DFT results

At the rev-vdW-DF2 level, the reaction CH3C(CH2)C(CH3)CH3* → dmbd* + H* on Ru(0001) (dmbd: 2,3-dimethylbutadiene) (remark: not checked against measurements) shows a ΔE_rxn (species adsorbed separately) of -0.63 eV.